Simulation summary

When Zr2GeSiTe2 (P-4m2) is calculated with r2SCAN+rVV10, the theoretical band gap including spin-orbit coupling is 0.00 eV.